ordered In0.75Ga0.25Bi(311) surface [P-43m] | r²SCAN+rVV10 | surface energy 0.5 J/m2
CaLaGa3OS6(010) surface [P21] | r2SCAN meta-GGA | surface energy 0.7 J/m2
NaLi2AsO4(110) surface [Pmn21] | r2SCAN meta-GGA | surface energy 0.5 J/m2
Hf3Ge(201) surface [P42/n] | r2SCAN meta-GGA | surface energy 2.1 J/m2
Li2B [Cmcm], (010) surface | r2SCAN meta-GGA | surface energy 0.7 J/m2
Sm3InC [Pm-3m], (100) surface | r2SCAN meta-GGA | surface energy 1.0 J/m2
MoCr7 [R-3m], (11-20) surface, no spin | r2SCAN meta-GGA | surface energy 3.4 J/m2
Mg6Pb2Si(110) surface [Immm] | r2SCAN meta-GGA | surface energy 0.5 J/m2
SiO2(100) surface [C2/m] | r²SCAN+rVV10 (remark: may be polar) | surface energy 1.3 J/m2; vs measured: SiO2 (phase not stated): mean surface energy = 0.287 J/m² (surface free energy in vacuo)
Ba2BiInS5 [Cmc21], (112) surface | r2SCAN meta-GGA | surface energy 0.6 J/m2
K2CuCl5(103) surface [I4mm] | r²SCAN+rVV10 | surface energy 0.2 J/m2
Y2Ni4Ga3(010) surface [Cmce], treated as non-magnetic | r2SCAN meta-GGA | surface energy 1.6 J/m2
Zr10Ga3Sb3 [P-62m], (10-12) surface | r2SCAN meta-GGA | surface energy 1.6 J/m2
MgSc2O4(210) surface [Fd-3m] | r2SCAN meta-GGA | surface energy 1.6 J/m2
Sc4TlS2 [Cmcm], (023) surface | r²SCAN+rVV10 | surface energy 1.3 J/m2
GaMo4Se4S4 [F-43m], (311) surface | r2SCAN meta-GGA | surface energy 0.6 J/m2
Sr8HfZr7O24(02-1) surface [P-1] | r2SCAN meta-GGA | surface energy 1.3 J/m2
Y6Al3O [Cmc21], (021) surface | r2SCAN meta-GGA | surface energy 1.1 J/m2
Nb6RuZn(321) surface [Pm-3] | r2SCAN meta-GGA | surface energy 2.6 J/m2
TiPtZn2(021) surface [Cmcm] | r2SCAN meta-GGA | surface energy 1.6 J/m2
CuAgAu2(102) surface [P4/mmm] | r2SCAN meta-GGA | surface energy 1.0 J/m2
Fe2Al13(101) surface [P-1] | r2SCAN meta-GGA | surface energy 1.2 J/m2
LaCo3Ga2(20-21) surface [P6/mmm] | r2SCAN meta-GGA | surface energy 1.4 J/m2
PtCrSbO6(111) surface [P42nm] | r2SCAN meta-GGA (remark: may be polar) | surface energy 1.7 J/m2
BaIn2P2(10-3) surface [P21/m] | r²SCAN+rVV10 | surface energy 0.8 J/m2
LaZnGe(11-28) surface [P63/mmc] | r2SCAN meta-GGA | surface energy 1.1 J/m2
Sc3HfSi8(112) surface [Pmm2] | DFT-LDA | surface energy 1.8 J/m2
Pr3CoC4(20-1) surface [C2/m], treated as non-magnetic | r2SCAN meta-GGA | surface energy 1.3 J/m2
Ag3BiSe4 [C2/m], (001) surface | r2SCAN meta-GGA | surface energy 0.4 J/m2
Sr3La(CN2)2F5(1-10) surface [P1] | r²SCAN+rVV10 | surface energy 0.6 J/m2
La2Ni [Pnma], (001) surface, no spin | GGA-PBEsol | surface energy 0.8 J/m2
SrIn3(10-10) surface [P63/mmc] | GGA-PBEsol | surface energy 0.6 J/m2